DFT results

| Compound | Symmetry | System | Method | Remark | Result |
|---|---|---|---|---|---|
| Mn3RuS6 | R-3, no. 148 | zinc-for-manganese substitution (site 1 of 2), 1/9 substitution | WC | not the ground state; doubtful: the result may owe much to the strain of another method's geometry | density of states N(E) averaged over approximately EF ± 0.4 eV 0.595 states/eV per atom; spin polarization near the Fermi level 16.20 %; net spin magnetic moment per cell 27.05 Bohr magnetons; largest on-site spin moment 3.623 Bohr magnetons |
| HgMnTe2 | R-3m, no. 166 | aluminum-for-mercury substitution, 1/7 substitution | SOGGA | - | density of states N(E) averaged over approximately EF ± 0.4 eV 0.580 states/eV per atom; spin polarization near the Fermi level -4.20 %; net spin magnetic moment per cell 22.41 Bohr magnetons; largest on-site spin moment 3.256 Bohr magnetons |
| A15 InNb3 | - | tungsten-for-indium substitution, 1/8 substitution | optB88-vdW | - | density of states N(E) averaged over approximately EF ± 0.4 eV 1.175 states/eV per atom |
| Ta5HfN6 | P-3m1, no. 164 | zirconium-for-hafnium substitution, 1/4 substitution | HSE | - | density of states N(E) averaged over approximately EF ± 0.4 eV 0.225 states/eV per atom |
| Cr2Mo | P6_3/mmc, no. 194 | neutral carbon interstitial, supercell of 36 atoms | HISS | - | density of states N(E) averaged over approximately EF ± 0.4 eV 0.618 states/eV per atom |
| AlGaAg6 | P4/mmm, no. 123 | cadmium-for-silver substitution (next to 8 Ag and 4 Ga), 1/24 substitution | r²SCAN | - | density of states N(E) averaged over approximately EF ± 0.4 eV 0.290 states/eV per atom |
| Y2PTe | P6_3/mmc, no. 194 | scandium-for-yttrium substitution, 1/16 substitution | r²SCAN | - | density of states N(E) averaged over approximately EF ± 0.4 eV 0.377 states/eV per atom |
| TiWTa2C4 | Cmmm, no. 65 | neutral antisite tantalum on the tungsten sublattice, supercell of 32 atoms | r²SCAN | - | density of states N(E) averaged over approximately EF ± 0.4 eV 0.309 states/eV per atom |
| indium bismuthide | P4/nmm, no. 129 | phosphorus-for-bismuth substitution, with 12.5% phosphorus | HSE | - | density of states N(E) averaged over approximately EF ± 0.4 eV 0.287 states/eV per atom |
| NbTa3Hf3C7 | P1, no. 1 | neutral tantalum vacancy (site 3 of 3), supercell of 28 atoms | DFT-LDA | - | density of states N(E) averaged over approximately EF ± 0.4 eV 0.242 states/eV per atom |
| Ti2RhC | R-3m | - | GGA-PBEsol | - | density of states N(E) averaged over approximately EF ± 0.4 eV 0.664 states/eV per atom |
| Co3Si | P63/mmc | Ru substituting for Co, 1 in 18 | GGA-PBEsol | - | density of states N(E) averaged over approximately EF ± 0.4 eV 1.346 states/eV per atom |
| Pd3IrNb4Si4 | Pm, no. 6 | - | mBEEF | - | density of states N(E) averaged over approximately EF ± 0.4 eV 0.492 states/eV per atom |
| NiCo2Ta | R-3m, no. 166 | - | GGA-PBEsol | - | density of states N(E) averaged over approximately EF ± 0.4 eV 0.841 states/eV per atom; shear modulus (VRH average) 127.8 GPa; E_VRH 330.6 GPa; elastic stiffness c11 445.5 GPa; elastic stiffness c12 184.4 GPa; elastic stiffness c13 163.4 GPa |
| Sc2Ge2Te5 | R3m | Sb substituting for Te (site 4 of 5), 1 in 20 | DFT-LDA | - | density of states N(E) averaged over approximately EF ± 0.4 eV 0.224 states/eV per atom |
| Pd7MgAs2Te2 | I4/mmm, no. 139 | neutral antisite arsenic on the palladium sublattice (12-fold site), supercell of 24 atoms | TM | - | density of states N(E) averaged over approximately EF ± 0.4 eV 0.400 states/eV per atom |
| Hf5ScN5 | P-1, no. 2 | neutral hafnium vacancy (site 3 of 3), supercell of 33 atoms | GGA-PBEsol | - | density of states N(E) averaged over approximately EF ± 0.4 eV 0.308 states/eV per atom |
| Fe2CeP2 | I4/mmm, no. 139 | lithium-for-cerium substitution, 1/5 substitution | GGA-PBEsol | - | density of states N(E) averaged over approximately EF ± 0.4 eV 1.256 states/eV per atom |
| Cu4Ru12Ti15Ta | Fmmm, no. 69 | - | HSE | - | density of states N(E) averaged over approximately EF ± 0.4 eV 0.396 states/eV per atom |
| Hf5Ge3 | P6_3/mcm, no. 193 | lanthanum-for-hafnium substitution (8-fold site), 1/20 substitution | r2SCAN+D3(BJ)-ATM+SOC | - | density of states N(E) averaged over approximately EF ± 0.4 eV 0.502 states/eV per atom |
| SrN | C2/m | P substituting for N (6-fold site), 1 in 16 | BEEF-vdW | - | density of states N(E) averaged over approximately EF ± 0.4 eV 0.497 states/eV per atom |
| Au4PdSr | P-6m2, no. 187 | neutral antisite palladium on the gold sublattice (8-fold site), supercell of 36 atoms | r²SCAN | doubtful | density of states N(E) averaged over approximately EF ± 0.4 eV 0.234 states/eV per atom |
| InPt4Eu | F-43m, no. 216 | - | TASK | - | density of states N(E) averaged over approximately EF ± 0.4 eV 1.379 states/eV per atom; spin polarization near the Fermi level 77.43 %; largest on-site spin moment 6.428 Bohr magnetons |
| Ga4CoBa | Pmma, no. 51 | copper-for-cobalt substitution, 1/4 substitution | GGA-PBEsol | - | density of states N(E) averaged over approximately EF ± 0.4 eV 0.402 states/eV per atom |
| NaCl-type scandium monoselenide | - | - | r2SCAN-L | - | density of states N(E) averaged over approximately EF ± 0.4 eV 0.639 states/eV per atom |
| Ru2Al3 | I4/mmm | - | optB86b-vdW | - | density of states N(E) averaged over approximately EF ± 0.4 eV 0.331 states/eV per atom |
| Al3Zn4CuLa2 | P-4m2, no. 115 | - | DFT-LDA | - | density of states N(E) averaged over approximately EF ± 0.4 eV 0.481 states/eV per atom |
| SnGe11 | R3, no. 146 | neutral tin vacancy, supercell of 48 atoms | r2SCAN+SOC | - | density of states N(E) averaged over approximately EF ± 0.4 eV 0.158 states/eV per atom |
| Ti3ZrN4 | Cmmm, no. 65 | - | optB86b-vdW | - | density of states N(E) averaged over approximately EF ± 0.4 eV 0.427 states/eV per atom |
| Zr3AlN2 | P63/mmc | O substituting for N, 1 in 12 | AM05 | - | density of states N(E) averaged over approximately EF ± 0.4 eV 0.409 states/eV per atom |
| Cu2Au4Sr3 | C2/m, no. 12 | manganese-for-copper substitution, 1/6 substitution | BEEF-vdW | - | density of states N(E) averaged over approximately EF ± 0.4 eV 0.445 states/eV per atom; spin polarization near the Fermi level -14.25 %; net spin magnetic moment per cell 3.979 Bohr magnetons; largest on-site spin moment 3.967 Bohr magnetons |
| VTiNb2S6O2 | C2/m, no. 12 | - | GGA-PBEsol | - | density of states N(E) averaged over approximately EF ± 0.4 eV 0.444 states/eV per atom; spin polarization near the Fermi level 40.00 %; largest normal-mode wavenumber at the simulation cell's Brillouin-zone center 563.2 cm-1; largest on-site spin moment 1.216 Bohr magnetons |